Nb4AsP3 in Pm, Pb substituting for As (site 2 of 2), 1 in 4 / r2SCAN meta-GGA / substitution energy 3.52 eV
SbSc3Se2 in C2/c, tellurium incorporated on the selenium sublattice (site 1 of 2), substitution level 1/12 / optB88-vdW (remark: doubtful: it includes the strain energy of another functional's geometry) / substitution energy 0.85 eV
Ga2SSeTe in Cm, phosphorus incorporated on the sulfur sublattice, substitution level 1/6 / DFT (PBEsol) / substitution energy 1.23 eV
Al12W in Im-3, tin incorporated on the aluminum sublattice, substitution level 1/24 / AM05 (remark: doubtful: it includes the strain energy of another functional's geometry) / substitution energy 0.46 eV